DFT results

DD-RSH-CAM run on rhombohedral BaTiO3 (R3m), Ir-on-Ti substitution (Ir_Ti) (remark: a charge may not be stable) finished: emission FWHM at room temperature for electron capture in charge state 0 = 0.69 eV